First-principles data

1. ZnIn₄P₄Se (R3m, #160): r2SCAN+rVV10 harmonic mean of the directional hole effective masses 0.214 m_0
2. Rb2AuAgS2 (C2/m): r2SCAN meta-GGA (remark: doubtful) harmonic mean of the directional hole effective masses 0.497 m_0
3. RbNaMg₂Sb₂ (P4mm, #99): DFT (PBEsol) (remark: doubtful) harmonic mean of the directional hole effective masses 0.489 m_0
4. Sr₂CaZr₃N₆ (C2/m, #12): DFT (PBEsol) (remark: doubtful: the gap is so narrow that the bands may be inverted) harmonic mean of the directional hole effective masses 0.404 m_0
5. K₂CdPbO₄ (I4̄2m, #121): DFT (PBEsol) (remark: doubtful) harmonic mean of the directional hole effective masses 2.942 m_0
6. Cs₂TeCl₂Br₄ (I4/mmm, #139): DFT (PBEsol) harmonic mean of the directional hole effective masses 1.300 m_0, G_Hill 6.20 GPa, Hill Young's modulus EH 15.67 GPa, Poisson's ratio from the Hill-averaged bulk and shear moduli 0.263, longitudinal sound speed in the polycrystalline material 2.143 km s⁻¹
7. Mg₂Zn₂STe₃ (Pmm2, #25): DFT (PBEsol) harmonic mean of the directional hole effective masses 0.476 m_0, G_Hill 17.58 GPa, Hill Young's modulus EH 46.84 GPa, Poisson's ratio from the Hill-averaged bulk and shear moduli 0.332, longitudinal sound speed in the polycrystalline material 3.978 km s⁻¹
8. Sr₂TiPbO₆ (Fm3̄m, #225): DFT-LDA harmonic mean of the directional hole effective masses 1.054 m_0
9. Ba₂PdSe (R3̄m, #166): LDA+SOC harmonic mean of the directional hole effective masses 0.337 m_0
10. AgAlGeSe₂S₂ (C2, #5): DFT-LDA harmonic mean of the directional hole effective masses 0.336 m_0, alloy formation enthalpy from the I4̄ parent compounds AgAlGeSe₄ and AgAlGeS₄ 3.598 meV/atom
11. Mg₄SiGeO₈ (P3m1, #156): HLE17 harmonic mean of the directional hole effective masses 3.729 m_0
12. KRbZrClI₃Br₂ (P1, #1): DFT (PBEsol) (remark: doubtful) harmonic mean of the directional hole effective masses 1.085 m_0
13. Mo3WN8 (P-6m2): r2SCAN meta-GGA harmonic mean of the directional hole effective masses 0.429 m_0, ω_max(Γ) of the simulation cell 1086 cm-1, alloy formation enthalpy from the P6̄m2 parent compounds MoN₂ and WN₂ -1.200 meV/atom
14. SiSbTe₃ (R3̄, #148): r2SCAN meta-GGA harmonic mean of the directional hole effective masses 0.691 m_0
15. AgCuCdSiTe₄ (I4̄, #82): r2SCAN meta-GGA harmonic mean of the directional hole effective masses 0.207 m_0
16. BeCdGe₂P₄ (I4̄, #82): DFT-LDA harmonic mean of the directional hole effective masses 0.217 m_0
17. ordered In₀.₂Al₀.₈Sb (Imm2, #44): r2SCAN meta-GGA harmonic mean of the directional hole effective masses 0.203 m_0
18. ZrSn₂S₅Se (Cm, #8): SCAN+rVV10 (remark: doubtful) harmonic mean of the directional hole effective masses 0.412 m_0
19. Rb2PdCl4 (P4/mmm): AM05 (remark: doubtful) harmonic mean of the directional hole effective masses 5.046 m_0
20. K₂ZrCl₂I₄ (C2/m, #12): r2SCAN meta-GGA harmonic mean of the directional hole effective masses 1.021 m_0
21. KSnH (Ama2, #40): DFT (PBEsol) harmonic mean of the directional hole effective masses 0.421 m_0, G_Hill 9.24 GPa, Hill Young's modulus EH 23.24 GPa, Poisson's ratio from the Hill-averaged bulk and shear moduli 0.257, longitudinal sound speed in the polycrystalline material 2.927 km s⁻¹
22. CdZn2S2Te (P3m1): r2SCAN meta-GGA harmonic mean of the directional hole effective masses 0.285 m_0
23. NbRuBi (F4̄3m, #216): r2SCAN meta-GGA harmonic mean of the directional hole effective masses 0.637 m_0
24. Ga₄P₂AsSb (I4̄, #82): DFT (PBEsol) harmonic mean of the directional hole effective masses 0.143 m_0, G_Hill 43.98 GPa, Hill Young's modulus EH 109.3 GPa, elastic constant C11 112.8 GPa, elastic constant C12 49.89 GPa